Calculated properties

Compound, Symmetry, System, Theory, Result
HgTl (110) surface, Pm-3m, thickness t = 5.3 Å, DFT-HSE06, calculated bandgap 0.00 eV
In3Al3P5Sb, Pm, "Sn substituting for Al (site 3 of 3), 1 in 6", SevenNet-l3i5 (machine-learned potential), substitution energy E_sub 1.02 eV
ordered HfS0.2Se1.8, Cm, -, r2SCAN+D3(BJ), reciprocal of the direction-averaged inverse hole effective mass 0.565 m_e
Cl6LiNa2Sc, R3, "neutral chlorine vacancy defect (Vac_Cl) (site 1 of 2), 40-atom supercell", HSE06+SOC, calculated largest gap near E_F 4.402 eV; total magnetic moment per cell 1 μ_B; maximum local spin moment 0.500 μ_B; maximum absolute local orbital moment 0.019 μ_B